DFT-PBEsol run on Sr2ZrTiO6 (Fm-3m), (111) plane strained biaxially by -1% finished: mean electron effective mass = 0.56 m_e
PBEsol+U run on BaPbTi2O6 (Amm2), at a pressure of 6 GPa finished: mean electron effective mass = 0.70 m_e
vdW-DF-C09 run on GaAlS3 (C2/m) finished: mean electron effective mass = 0.19 m_e
GFN1-xTB (tight binding) run on GeSi2N4 (Pm), under biaxial strain of +1.6% in the (001) plane, other dimensions fixed finished: mean electron effective mass = 0.83 m_e
GFN1-xTB (tight binding) run on B6N5P (R32), at 1 GPa finished: mean electron effective mass = 1.30 m_e
DFT (r2SCAN) run on KLaZr2O6 (Pmm2) (remark: doubtful) finished: mean electron effective mass = 0.72 m_e
DFT-PBEsol run on YTlOSe (Pmm2), (010) plane strained biaxially by +1.6% finished: mean electron effective mass = 0.39 m_e
DFT-PBE run on PbTiO2S (P4mm), at a pressure of 5 GPa (remark: doubtful) finished: mean electron effective mass = 0.82 m_e
DFT-PBE run on Zn5STe4 (R3m) finished: mean electron effective mass = 0.10 m_e
r2SCAN+D3(BJ) run on BiSbSe3 (Cm) finished: mean electron effective mass = 0.15 m_e
DFT-PBE run on Zn4SnGeSi2N8 (P1), uniaxial strain ε = -2% along [100] finished: mean electron effective mass = 0.22 m_e
DFT-PBE run on Ba5P4 (Pnma), uniaxial strain ε = +1.6% along [001] (remark: doubtful) finished: mean electron effective mass = 1.47 m_e
LAK run on Hf2TiSiO8 (I-4m2) finished: mean electron effective mass = 1.80 m_e
DFT (LDA) run on Se5S (P1) finished: mean electron effective mass = 0.09 m_e
DFT-PBEsol run on Sc2GaAlO6 (P-6m2), -2.4% biaxial strain in the (0001) plane finished: mean electron effective mass = 0.57 m_e
DFT-PBE run on Mg2CdZnSe4 (C2/m) (remark: doubtful) finished: mean electron effective mass = 0.26 m_e